DFT results

ωB97M-V//ωB97X-D3(BJ) run on the gas-phase dissociative ionization e⁻ + Hdmap → (CH3)2NCH2C(CH3)OH⁺ (rearranged) + H + 2 e⁻, parent molecule: 1-dimethylamino-2-propanol finished: thermodynamic threshold energy at 0 K = 8.73 eV
harmonic transition-state theory on optB88-vdW//rev-vdW-DF2 run on the reaction SiBrCl2* → SiCl2* + Br* on Si-terminated tetragonal WSi2(112) (remark: the same calculation in rev-vdW-DF2 missed its lab check on barriers; the saddle is mainly another motion than the bond's breaking) finished: decadic logarithm of the forward rate coefficient in s⁻¹ at 200 °C = 9.1, decadic logarithm of the forward rate coefficient in s⁻¹ at 300 °C = 9.6, decadic logarithm of the forward rate coefficient in s⁻¹ at 400 °C = 10.0, lg(k_rev/s⁻¹) at 300 °C, site-normalised, unit coverages = 6.3
binary-encounter-Bethe (BEB) theory on Hartree-Fock orbitals with an ωB97M-V threshold run on gaseous SiH3(OCH2CF3), name: (2,2,2-trifluoroethoxy)silane (remark: not checked against measurements) finished: electron collisional ionisation rate coefficient in a Maxwellian plasma with kT_e = 2 eV = 8.5e-17 m³/s, electron collisional ionisation rate coefficient in a Maxwellian plasma with kT_e = 3 eV = 9.3e-16 m³/s, electron collisional ionisation rate coefficient in a Maxwellian plasma with kT_e = 5 eV = 8.1e-15 m³/s, electron collisional ionisation rate coefficient in a Maxwellian plasma with kT_e = 10 eV = 5.5e-14 m³/s
PBEsol run on rutile TiO2 with 1 Mg for Ti and 1 O vacancy in 12 formula units, lowest arrangement found, stress-free, space group Pm (remark: not checked against measurements) finished: lowest non-acoustic phonon frequency at the gamma point (35-atom cell, LO-TO splitting omitted) = 36 1/cm, max. optical phonon freq. at Γ (35-atom cell, no NAC) = 858 1/cm